reaction Ir(hfac)(CO)2* → Ir(CO)2* + hfac* on Ir(111) precovered with 5.6 NH per nm², 1.61 nm² cell, hfac: hexafluoroacetylacetonate
functional: rev-vdW-DF2
remark: this method missed its lab check on clean surfaces' barriers; the layer rearranges into a lower form than its reference; the layer has a lower arrangement that the search missed; the barrier may be too high, as the path starts above the reactants' lowest state; counts from the reactant's rearranged layer; the top may be too high, as its layer is in a higher form than the reactant's; the search may have missed a lower arrangement of the layer
activation barrier relative to the adsorbed reactant: 1.63 eV

α-Al2O3(0001), initially bare, with O replaced by 2 Cl at 2.9 per nm², recoil ejection of AlCl from the surface, kick along the outward normal to the group fragment of 1 Al and 1 Cl as a whole, which has 2 Al-O and 2 Al-Cl bonds to the surface and whose Al lies 1.64 Å below the highest atom, 1.37 nm² cell at 0 K
functional: r2SCAN molecular dynamics
remark: not checked against measurements; may be off, as the trajectory didn't conserve energy well
outward E_kin of AlCl3 after escape (estimate for 9.496 eV recoil): 0.22 eV

clean (001)-oriented slab of monoclinic HfO2, etch step *HfCl + HCl(g) → *HfCl-Cl + H (on 1 O), where Cl is shared with Hf (HCl splitting its H-Cl bond; once the site has reacted with 1 HCl), 1.06 nm² surface cell
functional: HSE06-D3(BJ)//r2SCAN+rVV10
remark: not checked against measurements; the surface is metastable, as it has a lower form
initial-state adsorption energy E_ads (negative values indicate binding): -0.31 eV
reaction energy relative to the separated reactants: -1.13 eV

hydroxylated α-cristobalite SiO2(101) (single silanols, 4.9 OH/nm²), band of the Hf-N stretch of N bonded to two C and Hf (mixed with the rock of CH3 bonded to N; symmetric N-C stretch of CH3 bonded to N; the higher in wavenumber of 2 such; one mode per cell) at the reacting site after the step O-H* + HfCp(NMe2)3 → O-Hf(C5H5)(NMe2)2* + HNMe2, cell area 1.6 nm²
functional: DFT (PBEsol)
remark: not checked against measurements; the product may have lower forms
IR intensity per cell with the field normal to the surface: 0.6 km/mol

ruthenium in P63/mmc, No. 194, interstitial N paired with Ti substituting for Ru, 96-atom host supercell
functional: RPBE on rescaled r2SCAN geometries
remark: not checked against measurements
binding energy of the lowest-energy configuration found (positive = attractive): 0.851 eV

reaction Ni(Cp)* + H* → Ni* + CpH* on Ni/Si-terminated NiSi(010) (axes b < a < c)
functional: optB88-vdW//rev-vdW-DF2
remark: this method puts whole depositions too far uphill
energy change of the surface reaction, each species adsorbed on its own: -0.32 eV

zincblende silicon carbide, silicon antisite on the carbon site, 3C polytype, charge +1, spin 1/2, about Cs symmetry, nucleus: C with 4 Si at 1.88 to 1.89 Å, 3.12 Å from the atom with the most spin
functional: PBEsol on HSE06 geometries
isotropic ¹³C hyperfine coupling constant: 2.62 MHz
b(¹³C) (where A∥ = a + 2b): 3.76 MHz
net unpaired spin inside the atomic Voronoi polyhedron: 0.034 electrons

pristine Rh(111), Cl atom (bonded to W, and to 2 Rh of the surface; Cl-W 2.59 Å, Cl-surface Rh 2.49 to 2.52 Å) of intact adsorbed WOCl4, coverage 1.01 × 10¹⁴ cm⁻²
functional: r2SCAN+rVV10
remark: partly dissociated, with a bond stretched by over 18%; at best metastable, as a reacted form is lower
Δz above the uppermost heavy atom of the adsorbate-free surface: 2.1 Å

amorphous Ga-Zn mixed oxide with a molar Ga-to-Zn ratio of 1:2, O atom (bonded to 1 Ga and 3 Zn; 3.44 Å from the defect) at interstitial H (charge -1; as a hydroxyl; nearest metals Zn at 2.2 Å, Zn at 2.4 Å, Zn at 2.4 Å, Zn at 2.5 Å and Zn at 2.6 Å)
functional: HSE06 on r2SCAN geometries
remark: such values missed their lab check; a learned potential made the glass; metals trap two of the electrons, and in HSE06 such forms are almost never as stable as charge +1; includes a lasting rearrangement of the glass
C_Q (e²qQ/h) of ¹⁷O: 3.16 MHz

non-crystalline In–Ga–Zn oxide with [In]:[Ga]:[Zn] = 1:4:1, In atom (bonded to 6 O; 2.52 Å from the defect) at interstitial H (charge -1; as a hydroxyl; nearest metals Zn at 2.3 Å, Ga at 2.3 Å, In at 2.5 Å, Ga at 2.8 Å and Ga at 3.0 Å)
functional: DFT (r2SCAN)
remark: such values missed their lab check, which had only other elements; a learned potential made the glass; metals trap two of the electrons, and in HSE06 such forms are almost never as stable as charge +1
C_Q (e²qQ/h) of ¹¹⁵In: 189 MHz
quadrupolar asymmetry parameter ηQ: 0.33

polar orthorhombic (Pca21) Hf0.5Zr0.5O2 with Be on 3.12% of the cation sites and compensating vacancies on 1.56% of the O sites, (111) film at 0% biaxial strain, one quasi-random Zr16Hf15BeO63 cell, uniform polarization reversal with oxygen crossing the cation planes, through Pbcm
functional: HSE06 on r2SCAN+rVV10 geometries
theoretical band gap (at the transition state): 5.1 eV

gold in Fm-3m, No. 225, vacancy–carbon defect pair (V_Au–C_i)
functional: DFT (r2SCAN)
relaxation volume V_rel calculated with a supercell of 216 lattice sites: 4.3 Å^3
d_min(defect–Au): 2.07 Å
C–vacancy-centre distance: 2.26 Å
Bader charge of the C defect atom: -0.42 e

bixbyite yttrium oxide, hydrogen–germanium defect pair (H_i–Ge_Y), charge +1, spin 1/2, on the Y site with 6 O at a mean 2.28 Å, about C1 symmetry, nucleus: Y with 6 O at 2.22 to 2.33 Å, 3.71 Å from the atom with the most spin
functional: hybrid DFT (HSE06)
remark: this charge is never the stable one
net unpaired spin inside the atomic Voronoi polyhedron: 0.007 electrons
atomic s spin population ρs (PAW sphere): 0.001 electrons
integrated p spin density inside the atomic PAW sphere: 0.004 electrons
integrated d spin density inside the atomic PAW sphere: 0.007 electrons
Nf↑ − Nf↓ in the atom's PAW sphere: 0.001 electrons

the reaction W(cyclo[CCHCHCHCHCH])* → W* + cyclo[CCHCHCHCHCH]* on Si-terminated tetragonal WSi2(112) precovered with 14.5 Si per nm², 1.24 nm² cell
functional: rev-vdW-DF2
remark: this method puts whole depositions too far uphill; the surface itself rearranges; the layer rearranges into a higher form than its reference, and a lower one may exist; an adsorbed state may be short-lived; the layer rearranges into a lower form than its reference; the search may have missed a lower arrangement of the layer
energy change of the surface reaction, each species adsorbed on its own: -0.02 eV

monoclinic gallium oxide, vacancy–magnesium defect pair (V_Ga–Mg_Ga), at Ga sites with 4 O neighbors (average 1.84 Å) and 6 O neighbors (average 2.00 Å), spin moment 2 μB in the -2 charge state and 1 μB in the -3 charge state, with the -2 charge state in a metastable structure
functional: DD-r2SCAN
remark: the pair isn't bound at some charges; an unsure charge correction; the host also self-traps holes; its two charges lie on unlike sites; from an extrapolated curve; such barriers missed their lab check, and real ones can be far lower
classical barrier for hole capture at charge state -3 (configuration-coordinate diagram): 0.42 eV

2×1-reconstructed (100) face of silicon with one hydrogen atom chemisorbed on every dimer atom, band of the antisymmetric deformation of CH3 bonded to C (mixed with the antisymmetric deformation of CH3 bonded to O; 4 modes per cell) at the reacting site after the step Si-H* + Hf(MeCp)2Me(OMe) → Si-Hf(MeCp)2(OMe)* + CH4, cell area 1.2 nm²
functional: r2SCAN+rVV10
remark: the product may have lower forms
lowest harmonic normal-mode frequency within the band: 1471 1/cm
harmonic wavenumber of the highest mode in the band: 1492 1/cm

NH2 + bare diamond(100)-(2×1) symmetric-dimer system, intact molecule, surface coverage 0.99 nm^-2
functional: r2SCAN+rVV10
shortest interfacial N-C bond, adsorbate N to substrate C: 1.44 Å
largest change in N-H bond length on adsorption: -0.012 Å

hafnium silicate in I41/amd, No. 141, yttrium–fluorine defect pair (Y_Hf–F_O), charge +1, spin 1/2, about Cs symmetry, nucleus: F with 1 Si at 1.66 Å, 1 Y at 2.30 Å and 1 Hf at 2.51 Å, part of the defect, 4.33 Å from the atom with the most spin
functional: r2SCAN on HSE06 geometries
remark: in a test radical the isotropic part was over 25% off the all-electron value
isotropic ¹⁹F hyperfine coupling constant: -0.94 MHz
anisotropic hf coupling A_aniso of ¹⁹F (A∥ = A_iso + 2A_aniso): 0.56 MHz

amorphous In-Zn mixed oxide with a molar In-to-Zn ratio of 5:1, O atom (bonded to 4 In at 2.10 to 2.25 Å), pristine structure from quench run 7
functional: LAK on r2SCAN geometries
remark: such values missed their lab check; a learned potential made the glass
C_Q (e²qQ/h) of ¹⁷O: 0.74 MHz

pristine β-Si3N4(0001), C atom (in C11H22HfN3; bonded to H, 2 C and Hf; one of 4 alike) of reacted HfCp(NMe2)3 (split into C11H22HfN3 (on N and Si) and H (on N)), coverage 0.67 × 10¹⁴ cm⁻²
functional: PBEsol ΔSCF on r2SCAN+rVV10 geometries
remark: its lab check passed, but had no case like this; the surface is metastable, as it has a lower form; other products may be lower
BE(C 1s) relative to E_vac of the surface prior to adsorption (single-line experimental calibration): 290.33 eV

clean (10-10) surface of AlN, surface N atom (bonded to 3 Al, and to Si of the adsorbate; 0.1 Å above the adsorbate-free surface's top heavy atom) beside reacted SiH3(NMe2) (split into C2H8NSi (on Al and N) and H (on Al)), coverage 1.08 × 10¹⁴ cm⁻²
functional: r2SCAN+rVV10
remark: other products may be lower
shortest N–Al bond length: 1.92 Å
max. N-Al bond distance: 1.97 Å
length of the N-Si bond to the adsorbed species: 1.72 Å

clean Mo(100) + 10.1 S/nm², recoil ejection of Mo from the surface, Mo kicked along the outward surface normal, bonded to the surface by 9 Mo-Mo and 4 Mo-S bonds, 1.56 Å beneath the topmost atom, 0.79 nm² supercell, T = 0 K
functional: r2SCAN+rVV10 on r2SCAN geometries
remark: the same calculation in r2SCAN missed its lab check on differences between elements' cohesive energies
energy cost of removing a neutral molybdenum atom with all atomic positions fixed: 7.72 eV

cubic boron arsenide in F-43m, No. 216, titanium replacing boron, ground-state structure at each charge state q
functional: DFT (r2SCAN)
remark: not checked against measurements
one third of the trace of the isotropic elastic dipole tensor, Tr(P)/3, in the -1 charge state with the Fermi energy at the valence-band edge (positive if the defect expands the lattice): 18.0 eV

amorphous In-Ga mixed oxide with a molar In-to-Ga ratio of 3:1, O atom (bonded to 3 In and 1 Ga; 3.26 Å from the defect) at an O vacancy (charge 0; the missing O was bonded to 4 In; nearest metals In at 1.8 Å, In at 2.0 Å, In at 2.4 Å, In at 2.6 Å and In at 3.3 Å)
functional: HSE06 on r2SCAN geometries
remark: such values missed their lab check; a learned potential made the glass; it may ionize in a larger cell
C_Q (e²qQ/h) of ¹⁷O: 1.39 MHz

aqueous hydrolysis, with H3PO4 assisting, of the Si-O bond joining Si(C2H5)(CH3)2 and OSiH3 in a silylated-oxide or low-k-film cluster model, 3 extra explicit H2O, [etchant] = 1 M, direct route, no adduct
functional: ωB97M-V/SMD//B3LYP-D4
remark: this method missed its lab check; the change with temperature is unreliable
Gibbs free energy barrier at 80 °C (largest rise from the reactants or any preceding minimum): 110.2 kJ/mol
log10 k (Eyring, per bond, k in s⁻¹, 80 °C, 1 M etchant): -3.4
Gibbs free energy barrier at 160 °C (largest rise from the reactants or any preceding minimum): 126.6 kJ/mol
log10 k (Eyring, per bond, k in s⁻¹, 160 °C, 1 M etchant): -2.3

reaction AlH(EtCp)* → Al(EtCp)* + H* on Al-terminated Ni2Al3(10-11)
functional: rev-vdW-DF2
Al-H bond length in the transition state (breaking bond): 2.70 Å
rigid-slab imaginary frequency at the first-order saddle point, given as a positive number: 36 1/cm
total net Bader charge of the adsorbed species in the TS geometry: -0.77 e
ΔE_ZPE‡ for the forward reaction: -0.03 eV

aqueous conversion of [In(C4H4O6)(OH)(H2O)4] (octahedral, singlet, ligand bound by 1 carboxyl O, protonated at alcohol O ×2) to [In(C4H4O6)(OH)(H2O)2] (octahedral, singlet, ligand bound by 1 alcohol OH and 2 carboxyl O, protonated at alcohol O and coordinated alcohol O), balanced by liquid water; ligand, in any protonation state: L-tartrate
functional: r2SCAN-D4/SMD//B3LYP-D4 with no outer waters
remark: not checked against measurements
ΔG°(25 °C): 4.4 kJ/mol

magnesium zinc oxide (MgZnO2) in Pmc21, No. 26, platinum replacing magnesium, ordered phase of the alloy
functional: DFT (r2SCAN)
remark: this charge state isn't settled
nearest-neighbour Pt–O distance, charge state +1: 2.08 Å
Pt off-site displacement, q = +1: 0.09 Å
nearest-neighbour Pt–O distance, charge state 0: 2.02 Å
Pt off-site displacement, q = 0: 0.52 Å

ferroelectric o-phase (Pca21) Hf0.5Zr0.5O2 (001) layer between two grounded W (110) contacts, 8 cation planes thick, ordered alloy, bcc W strained to fit the film, single domain, polarization counted from cubic fluorite, with Sn in place of all the outermost cations at its top interface, polarized away from the top interface, planes counted from the interface that the polarization points away from
functional: r2SCAN+rVV10
remark: not checked against measurements; an interface reacted
local density of states at the Fermi energy in cation plane 7: 0.0087 per eV per cation
local density of states at the Fermi energy in cation plane 8: 0.21 per eV per cation

monoclinic ZrO2 in P21/c, Ti on Zr's site next to a vacancy of O, in its lowest form at each charge
functional: DFT (r2SCAN)
remark: the supercell may bias an open shell's anisotropy; not checked against measurements
biaxial strain coefficient of the formation energy, (001) plane, tensile strain positive, charge state q = 0: 47 meV/%
strain derivative of the defect formation energy under uniaxial tension along [100], charge state 0: 5 meV/%

interstitial O beneath the Si-terminated (10-11) surface of hexagonal MoSi2, 1.4 oxygen atoms per nm², in the most stable of the sites lying up to 2.15 Å under the surface
functional: BEEF-vdW on rescaled rev-vdW-DF2 geometries
remark: the same calculation in rev-vdW-DF2 missed its lab check on pure metals; a host atom moved far off its site
O incorporation energy referenced to gaseous H2O minus H2 (negative means exothermic): 1.56 eV
E_rel with respect to O_ads: 2.57 eV

wurtzite gallium nitride, tin–iron defect pair (Sn_Ga–Fe_Ga), charge +1, spin 5/2, about Cs symmetry, nucleus: Ga with 4 N at 1.94 to 1.95 Å, 3.19 Å from the atom with the most spin, mean of 2 alike
functional: r2SCAN on HSE06 geometries
remark: the isotropic part lacks core polarization; in a test radical the isotropic part was over 25% off the all-electron value
A_iso(⁶⁹Ga): 6.80 MHz
⁶⁹Ga anisotropic hyperfine parameter b (A∥ = a + 2b): 1.03 MHz